Simulation summary

Task: estimate the PBE result for tetragonal In2AlSbAs2 (space group I-4m2) (-1% equibiaxial strain in (001)).
Answer: E_strain 1.362 meV per atom and average in-plane stress (tensile positive) -0.743 GPa

Q: What does PET-OMAD-S (machine-learned potential) give for trigonal CSi3 (space group P3m1) (uniaxial strain ε = +2.4% along [0001])?
A: The E_strain is 6.718 meV per atom and the uniaxial stress (tension positive) is 6.062 GPa.

Task: estimate the PET-OMat-S (machine-learned potential) result for FeNiB (space group Ima2) (-2.4% uniaxial strain along [010]).
Answer: E_strain 4.623 meV per atom and uniaxial stress (tension positive) -7.014 GPa

Q: What does MACE-MPA-0 (machine-learned potential) give for monoclinic BaSrSb4O12 (space group P2/m) (uniaxially strained by +2.25% along [100], zero transverse strain)?
A: The E_strain is 5.097 meV per atom and the uniaxial stress (tension positive) is 4.560 GPa.

Task: estimate the PET-OMAD-S (machine-learned potential) result for rhombohedral ordered RuGe0.25Si0.75 (space group R3) ((0001) in-plane biaxial strain of +2%, no out-of-plane cell relaxation).
Answer: E_strain 14.40 meV per atom and average in-plane stress (tensile positive) 8.385 GPa

Task: estimate the PET-OMat-S (machine-learned potential) result for monoclinic ordered Sc0.25Al0.75N (space group Cm) (+2% equibiaxial strain in (100)).
Answer: E_strain 8.762 meV per atom and average in-plane stress (tensile positive) 5.783 GPa

Q: What does PBE give for monoclinic InCu7O4 (space group P2/m) (-1.5% equibiaxial strain in (100))?
A: The E_strain is 1.078 meV per atom and the average in-plane stress (tensile positive) is -0.747 GPa.

Task: estimate the PBE result for tetragonal MoGeSi (space group I4mm) (+1% equibiaxial strain in (001)).
Answer: E_strain 3.615 meV per atom and average in-plane stress (tensile positive) 3.983 GPa

Q: What does MACE-MPA-0 (machine-learned potential) give for trigonal Co3Cu4Pt (space group P3m1) (+2.4% equibiaxial strain in (0001))?
A: The E_strain is 14.29 meV per atom and the average in-plane stress (tensile positive) is 7.302 GPa.

Q: What does EAM (force field) give for rhombohedral Ag3Cu3Al2 (space group R-3m) (-3.6% equibiaxial strain in (0001))?
A: The E_strain is 20.07 meV per atom and the average in-plane stress (tensile positive) is -6.057 GPa.

Q: What does MEAM (force field) give for Co (space group Fm-3m) (+1% uniaxial strain along [111])?
A: The E_strain is 0.945 meV per atom and the uniaxial stress (tension positive) is 2.732 GPa.

Task: estimate the r²SCAN result for orthorhombic STO (space group Amm2) (-1% equibiaxial strain in (010)).
Answer: E_strain 3.241 meV per atom and average in-plane stress (tensile positive) -4.117 GPa